First-principles data

K₂NaGaP₂ (Ibam) | r2SCAN+rVV10 | isochoric specific heat at 298 K: 0.603 J/(g K)
YCu₃S₃ (P-31m) | r2SCAN meta-GGA | mean longitudinal polar phonon: 34 meV
KMgH₃ (potassium magnesium hydride) (Pm-3m) | r2SCAN meta-GGA | mean phonon frequency (K): 137 cm-1 | mean phonon frequency (Mg): 244 cm-1 | mean phonon frequency (H): 869 cm-1
SrCaTi₂N₄ (P4mm), T = 300 K | r2SCAN meta-GGA | lattice thermal conductivity within one 100 nm grain (a): 4.8 W/(m K) | lattice thermal conductivity within one 100 nm grain (b): 4.8 W/(m K) | lattice thermal conductivity within one 100 nm grain (c): 2.7 W/(m K)
Cu₂MnSnTe₂Se₂ (C2), T = 300 K | r2SCAN+rVV10 | cubic forces at classical thermal displacements percent of harmonic: 23 | four phonon percent of heat carrying phonons scattering: 16 | tunnelling percent of conductivity: 2
MgCdS₂ (P-4m2), holes | r2SCAN + SOC | Seebeck coefficient at 600 K (doping 1e+18 per cm³): 728 μV/K | Seebeck coefficient at 600 K (doping 1e+19 per cm³): 530 μV/K | Seebeck coefficient at 600 K (doping 1e+20 per cm³): 336 μV/K | Seebeck coefficient at 600 K (doping 1e+21 per cm³): 166 μV/K
Sn₅Se₄ (P2₁/c) | r2SCAN+rVV10 | mean on site force constant (Sn): 81 N/m | mean on site force constant (Se): 83 N/m
Ba2AlMoO6 (I4/mmm) | r2SCAN+U and HSE06 | static dielectric constant: 27.3
SrP (P-62m), T = 300 K | r2SCAN+rVV10 | frequency below which heat is carried in 100 nm grains (50%): 75 cm-1 | frequency below which heat is carried in 100 nm grains (90%): 149 cm-1
CrB4 (Pnnm), at 300 K | r2SCAN meta-GGA | frequency below which heat is carried (50%): 186 cm-1 | frequency below which heat is carried (90%): 346 cm-1
NaCu2NbS4 (Ama2) | r2SCAN meta-GGA | energy above hull: 24 meV/atom | cohesive energy: 4.28 eV/atom | density: 3.22 g/cm³
Ba₂Bi₂S₅ (C2/m), holes | HSE06 + SOC | highest power factor over relaxation time (300 K): 26 ×10¹⁰ W/(m K² s) | highest power factor over relaxation time (600 K): 62 ×10¹⁰ W/(m K² s) | highest power factor over relaxation time (900 K): 89 ×10¹⁰ W/(m K² s)